DFT results

Within DFT (PBEsol), cubic C1 Cr1 in Fm-3m, no. 225 is found to have a bulk modulus of 267 GPa.
Within r2SCAN meta-GGA, tetragonal Hf1 Ni2 Si2 in I4/mmm, no. 139 (uniaxial [110] strain of +1%) is found to have a volume of 13 Å³ per atom.
Within OFR2, monoclinic As1 Ca1 Zn1 in C2/m, no. 12 is found to have a volume of 22 Å³ per atom.
tetragonal Al1 Pu3 in P4mm, no. 99 ((001) biaxial strain, ε = +3.6%) was studied in DFT (PBEsol), where its net magnetic moment equals 0.0 μB per atom.
Within DFT (PBEsol), rhombohedral Fe1 In2 O6 Sn1 in R-3, no. 148 (collinear AFM, moments changing sign from one (10-11) plane to the next) is found to have a net magnetic moment of 0.0 μB per atom.
triclinic Al1 Co2 In1 O8 in P-1, no. 2 was studied in HSE06 hybrid DFT, where its calculated band gap equals 0.0 eV.
Within HSE12, triclinic C20 F14 N4 in P-1, no. 2 (under 3 GPa) is found to have a calculated smallest direct gap of 2.801 eV.
orthorhombic Ni3 Ta1 in Pmmn, no. 59 ((001) biaxial strain, ε = -1%) was studied in r2SCAN meta-GGA, where its longest distance from Ta to its first shell of neighbours equals 2.626 Å and its strain normal to the (001) plane equals 0.926 %.
Within B3PW91, orthorhombic Be1 Cu2 Ge1 S4 in Aem2, no. 39 is found to have a median energy of the optical transitions of 7.060 eV.
Within DFT (PBEsol), orthorhombic Ni1 Rh1 V2 in Cmcm, no. 63 is found to have a calculated band gap of 0.0 eV.
CrGeF4 in C2/c was studied in DFT (PBEsol) (remark: not the ground state; doubtful), where its hole mass (harmonic mean over directions) equals 3.695 m_e.
cubic C6 Mn23 in Fm-3m, no. 225 (under 1.5 GPa) was studied in DFT (PBEsol) (remark: doubtful), where its net magnetic moment equals 0.4 μB per atom.
tetragonal Bi5 Ca2 In1 in I4/mmm, no. 139 was studied in PET-OMat-S (machine-learned potential) (remark: without LO-TO splitting), where its highest zone-center phonon frequency equals 137 cm⁻¹.
Within r2SCAN meta-GGA, monoclinic Ag7 Ni1 in C2/m, no. 12 is found to have a density of states within about 0.2 eV of the Fermi level of 0.383 states/eV per atom, a shear modulus (Hill average) of 30.56 GPa, a Young's modulus (Hill average) of 84.01 GPa, a Poisson's ratio (Hill average) of 0.374, a longitudinal speed of sound in a polycrystal of 3.845 km/s and a transverse speed of sound in a polycrystal of 1.722 km/s.
tetragonal Pd1 Ta4 in I4/m, no. 87 was studied in PET-OMat-S (machine-learned potential), where its formation energy equals -0.1 eV per atom.
Fe5Sn2Si in Cmmm (-1.5% uniaxial strain along [010]) was studied in HSE06 hybrid DFT (remark: not the ground state; doubtful: the run may have ended in a false, metastable or unconverged electronic or spin state), where its net magnetic moment equals 1.2 μB per atom.
Within HSE12s+SOC, cubic Ca1 Li1 in Pm-3m, no. 221 is found to have a bulk modulus of 16 GPa.
trigonal Pt5 S1 Se8 Te1 in P3m1, no. 156 was studied in vdW-DF2 (remark: doubtful: it includes the strain energy of another functional's geometry), where its formation energy equals -0.1 eV per atom.
ZnTe in P6422 was studied in SG4, where its hole mass (harmonic mean over directions) equals 0.117 m_e. When ZnTe (phase not stated) is measured, the hole mass is 0.6 m_e (directional geometric average mass).
monoclinic Be4 Cd1 S6 Sn1 in P2/m, no. 10 was studied in r2SCAN meta-GGA, where its density of states within about 0.4 eV of the Fermi level equals 0.031 states/eV per atom.
orthorhombic O3 Si1 Zn1 in Pmma, no. 51 was studied in HSE06+BSE, where its refractive index at 589 nm with excitons equals 1.777. In the lab, O3 Si1 Zn1 (amorphous) shows a refractive index of 1.65 (at 589 nm).
trigonal Mg5 S4 Sn1 Te2 in P3m1, no. 156 was studied in DFT (PBEsol), where its volume equals 27 Å³ per atom.
Within HISS, CaYPt2Ga in Imm2 is found to have a calculated band gap of 0.0 eV.
Within DFT (PBEsol), tetragonal Hf1 Se6 Sn1 Sr2 in P4mm, no. 99 is found to have a density of states within about 0.2 eV of the Fermi level of 0.361 states/eV per atom.
cubic Ag7 Ge1 in Fm-3m, no. 225 ((001) biaxial strain, ε = +0.5%) was studied in PET-OMAD-S (machine-learned potential), where its volume equals 17 Å³ per atom.
Within DFT (PBEsol), monoclinic Ba1 S3 Si1 in C2/m, no. 12 is found to have a volume of 24 Å³ per atom.
Within r2SCAN meta-GGA, tetragonal Ca1 Sn2 Zn2 in I4/mmm, no. 139 (remark: doubtful: it includes the strain energy of another functional's geometry) is found to have a formation energy of -0.3 eV per atom.
Within r2SCAN meta-GGA, tetragonal Ca1 S2 Sn1 in P4/nmm, no. 129 (starting from the P21/m structure) is found to have a volume of 24 Å³ per atom.
tetragonal Au2 Cu1 Ta1 in P4/mmm, no. 123 was studied in LAK, where its density of states within about 0.2 eV of the Fermi level equals 0.468 states/eV per atom and its mean Fermi velocity equals 6.915 10⁵ m/s.
orthorhombic Ba2 Cu3 In9 Sr1 in Fmm2, no. 42 was studied in PET-MAD-S 1.6 (machine-learned potential), where its lowest optical phonon at the zone centre (negative if imaginary) equals 51.89 cm⁻¹.
Within SevenNet-0 (machine-learned potential), rhombohedral Al1 Ga1 La2 O6 in R-3, no. 148 is found to have a formation energy of -3.0 eV per atom.
Within r2SCAN meta-GGA, BaAu2 in P6/mmm is found to have a density of states within about 0.2 eV of the Fermi level of 0.290 states/eV per atom, a shear modulus (Hill average) of 18.19 GPa, a Young's modulus (Hill average) of 48.77 GPa, an elastic constant C11 of 94.42 GPa, an elastic constant C12 of 64.72 GPa and an elastic constant C13 of 32.33 GPa.